Simulation summary

Within PBE0-D3(BJ)//ωB97X-D3(BJ), gaseous ClCN (name: cyanogen chloride) (remark: not checked against measurements) is found to have an anion vertical detachment energy of 3.99 eV.
Within r2SCAN-D4//ωB97X-D3(BJ), gaseous SiH2F2 (name: difluorosilane) (remark: not checked against measurements; the ion is at best metastable) is found to have an anion vertical detachment energy of 1.65 eV.
gaseous BrCN (name: cyanogen bromide) was studied in ωB97M-V//ωB97X-D3(BJ) (remark: not checked against measurements; unsure, as CCSD(T) disagrees), where its anion vertical detachment energy equals 3.89 eV.
gaseous IrOCl (name: chlorooxoiridium) was studied in ωB97M-V//ωB97X-D3(BJ) (remark: not checked against measurements; a ground state's spin is unsure; spin-contaminated), where its anion vertical detachment energy equals 2.83 eV.
gaseous AlCl2(Me-amd) (name: dichloro(N,N'-dimethylacetamidinato)aluminium) was studied in PBE0-D3(BJ)//ωB97X-D3(BJ) (remark: not checked against measurements; the ion is at best metastable), where its anion vertical detachment energy equals 1.21 eV.
gaseous Si(tBu)F3 (name: (tert-butyl)trifluorosilane) was studied in r2SCAN-D4//ωB97X-D3(BJ) (remark: not checked against measurements; the ion is at best metastable), where its anion vertical detachment energy equals 1.66 eV.
gaseous H2S2 (name: disulfane) was studied in B2GP-PLYP-D3(BJ)//ωB97X-D3(BJ) (remark: not checked against measurements), where its anion vertical detachment energy equals 2.21 eV.
gaseous tBu (name: tert-butyl radical) was studied in CCSD(T)//ωB97X-D3(BJ) (remark: not checked against measurements; the ion is at best metastable), where its anion vertical detachment energy equals 0.40 eV.
gaseous CoMe(CO)4 (name: tetracarbonyl(methyl)cobalt) was studied in B2GP-PLYP-D3(BJ)//ωB97X-D3(BJ) (remark: not checked against measurements; spin-contaminated), where its vertical photodetachment energy of the anion in its rearranged form equals 1.95 eV.
gaseous GeH2MeCl (name: chloro(methyl)germane) was studied in CCSD(T)//ωB97X-D3(BJ) (remark: not checked against measurements; the ion is at best metastable), where its anion vertical detachment energy equals 2.04 eV.
Within ωB97M-V//ωB97X-D3(BJ), gaseous SiBr(NMe2)3 (name: bromotris(dimethylamino)silane) (remark: not checked against measurements; the ion is at best metastable) is found to have an anion vertical detachment energy of 1.77 eV.
Within B2GP-PLYP-D3(BJ)//ωB97X-D3(BJ), gaseous Si(iPr)F3 (name: trifluoro(isopropyl)silane) (remark: not checked against measurements; the ion is at best metastable) is found to have an anion vertical detachment energy of 1.59 eV.